Mg₃S₃Se₂Zn₂ in R3m, at 1 GPa by DFT (PBEsol) (remark: without LO-TO splitting) -> ω_max(Γ) 388 cm^-1